Q: What does r2SCAN give for the (01-15) surface of CuTi2S4 (R-3m)?
A: The specific surface energy is 0.53 J/m2.

In the lab, Li2CdGeSe4 (orthorhombic) shows a density of 4.357 g/cm³ (X-ray density).
Task: estimate the r2SCAN+rVV10 result for Li2CdGeSe4 (No. 31).
Answer: mass density 4.40 g/cc, decomposition energy (negative if stable) -21 meV atom⁻¹ and atomisation energy per atom 3.30 eV per atom

Q: What does r2SCAN give for Ba8CoNb7O28 (No. 8)?
A: The modulus of rigidity (G) is 12 GPa and the E is 34 GPa.

Task: estimate the r2SCAN+rVV10 result for IrTeI (No. 59).
Answer: theoretical energy gap 0.00 eV

Task: estimate the HSE06 result for Rb2LaIO6 (No. 166).
Answer: theoretical energy gap 4.14 eV

Experimentally, Ag2SiS3 (P21/c) has a density of 4.3988 g/cm³ (monoclinic, calculated from X-ray cell).
Q: What does r2SCAN+rVV10 give for Ag2SiS3 (No. 14)?
A: The mass density is 4.50 g/cc, the decomposition energy (negative if stable) is 7 meV atom⁻¹ and the atomisation energy per atom is 3.85 eV per atom.

Task: estimate the r2SCAN+rVV10 result for SrRh3Zn2 (No. 191).
Answer: E_f -0.36 eV per atom

Experiment gives Cu0.2Au0.8 (alloy) a mean surface energy of 1.14 J/m² (1123 K).
Task: estimate the r2SCAN result for the (01-18) surface of CuAu4 (No. 166).
Answer: specific surface energy 0.97 J/m2